Calculated properties

When delafossite YCuO₂ (011̄2) [R3̄m] (outermost layer O, subsurface YCu) is calculated with r2SCAN, the filled surface states above valence top is 0.14 eV and the tensile surface stress averaged over directions is 0.3 N/m.
We ran r2SCAN on monoclinic hafnium dioxide (111̄) [P2₁/c] (outermost layer O, subsurface O and O) and found that its filled surface states above valence top is 0.39 eV and its tensile surface stress averaged over directions is 3.3 N/m.
We ran r2SCAN on the (0001) surface of BaAl2Si2O8 [P-3] (ending in half a plane of Ba over 3 O) and found that its filled surface states above valence top is 0.45 eV and its tensile surface stress averaged over directions is -3.0 N/m.
When the (101) surface of BaLa2In2O7 [P42/mnm] (ending in LaO2 over InO) is calculated with r2SCAN, the filled surface states above valence top is 0.27 eV, the empty surface states below conduction bottom is 0.91 eV and the tensile surface stress averaged over directions is 0.2 N/m.
When Gd₂W₄O₁₅ (010) [P1̄] (outermost layer O, subsurface O and W) is calculated with r2SCAN, the filled surface states above valence top is 0.77 eV and the tensile surface stress averaged over directions is -0.2 N/m.
When Ba₈Al₁₀O₅(BO₃)₁₂ (010) [P1̄] (outermost layer a half-occupied layer of Ba₂O₂, subsurface a half-occupied layer of Ba₂O₂ and B) is calculated with r2SCAN, the filled surface states above valence top is 0.71 eV, the empty surface states below conduction bottom is 1.07 eV and the tensile surface stress averaged over directions is 1.2 N/m.
When the (110) surface of Bi2TeO6 [Cmce] (ending in O over Bi) is calculated with r2SCAN, the filled surface states above valence top is 0.15 eV and the tensile surface stress averaged over directions is -2.3 N/m.
When the (0001) surface of BaCa2MgSi2O8 [P-3] (ending in half a plane of BaO2 over Si) is calculated with r2SCAN, the filled surface states above valence top is 0.36 eV, the empty surface states below conduction bottom is 0.91 eV and the tensile surface stress averaged over directions is 1.5 N/m.
When Cs₃SbS₄·H₂O (010) [P2₁/c] (outermost layer a half-occupied layer of S, subsurface Cs, Cs, H, Cs, HO, 3 S, Sb, Sb, 3 S, HO, Cs, H, Cs, Cs and 2 S) is calculated with r2SCAN+rVV10, the filled surface states above valence top is 0.29 eV and the tensile surface stress averaged over directions is 0.3 N/m.
When SrGe₂B₂O₈ (001) [Pnma] (outermost layer SrO₃, subsurface 2 B) is calculated with r2SCAN, the filled surface states above valence top is 0.59 eV and the tensile surface stress averaged over directions is -0.5 N/m.
When Sr₂Ca₂As₂O (001) [I4/mmm] (outermost layer Sr, subsurface As) is calculated with r2SCAN+rVV10, the filled surface states above valence top is 0.14 eV and the tensile surface stress averaged over directions is 0.9 N/m.
We ran r2SCAN on Li₂SrGeS₄ (100) [I4̄2m] (outermost layer 2 S, subsurface Li₂SrGe) and found that its filled surface states above valence top is 0.11 eV and its tensile surface stress averaged over directions is 0.8 N/m.